Computed values

* AlCu₂Ni(100) slab [I4̄m2], film thickness 7.2 Å: EAM (force field) surface energy γ 1.48 J/m²
* S₄Se₄TiZr₃ [Cm]: r²SCAN+D3(BJ) density ρ 4.503 g/cm3, mean distance to the closest neighbouring atom 2.552 angstrom, a-axis lattice constant 25.01 angstrom, cell length b 3.671 angstrom, c 6.356 angstrom, interaxial angle β in the conventional cell 104.6 degrees
* Ga2AlP3 [Cc]: hybrid DFT (HSE06) a-axis lattice constant 6.699 angstrom, cell length b 11.60 angstrom, c 6.699 angstrom, density ρ 3.510 g/cm3, mean distance to the closest neighbouring atom 2.367 angstrom, interaxial angle β in the conventional cell 109.5 degrees
* Cu3AsS4 [I-42m], Ni substituting for As, 1 in 5: DFT (PBEsol) electronic density of states near the Fermi level (within about 0.4 eV) 0.373 states/eV per atom
* Ba2SrReO6 [C2/m], neutral Cu interstitial, 30-atom cell: DFT (r2SCAN) (remark: doubtful: two programs disagree under PBEsol) electronic density of states near the Fermi level (within about 0.4 eV) 0.252 states/eV per atom, total spin moment ms of the cell 1.188 μ_B, highest spin moment of any atom 0.676 μ_B
* AgInZr₂ [P4/mmm]: HLE17 calculated energy band gap 0.00 eV
* Ba₃O₂(110) slab [I4₁md], film thickness 5.5 Å: optB88-vdW electronic density of states near the Fermi level (within about 0.2 eV) 0.439 states/eV per atom
* Au₄CuGa₂Sr [R3̄m], lithium atom occupying a copper lattice site, site fraction 1/4: DFT (r2SCAN) substitution energy E_sub -1.24 eV
* wolframite InNbO₄, lutetium atom occupying a niobium lattice site, site fraction 1/4: DD-RSH-CAM (remark: doubtful) calculated widest gap in the density of states around EF 3.428 eV
* Rh2CuGe [Fm-3m]: TPSS electronic density of states near the Fermi level (within about 0.4 eV) 0.431 states/eV per atom
* Hf2NbTe6, sheet: v2-sregTM E_vac − EF 4.76 eV
* N₈TiZr₇ [P4/mmm], neutral interstitial boron atom, 32 atoms per supercell, pure elements as reference: hybrid DFT (HSE06) (remark: doubtful: it includes the strain energy of another functional's geometry) E_form 2.86 eV
* Pt₃Ti₂Zr₃ [P6₃/mcm], neutral platinum antisite on the zirconium site, 32 atoms per supercell, pure elements as reference: r²SCAN+D3(BJ)-ATM E_form 0.37 eV
* NbRh(010) slab [P2₁/m], film thickness 9.1 Å: MACE-MPA-0 (machine-learned potential) surface energy γ 2.03 J/m²
* Ba2Ag4SnGe3 [Amm2]: DFT (PBEsol) polycrystalline P-wave velocity 3.835 km s⁻¹, transverse acoustic velocity vT in polycrystalline form 2.108 km s⁻¹, Debye temperature (elastic) 245.7 K
* Ga₃Sr₂ [Fdd2], aluminum atom occupying a gallium lattice site (10-fold site), site fraction 1/18: DFT (r2SCAN) electronic density of states near the Fermi level (within about 0.4 eV) 0.479 states/eV per atom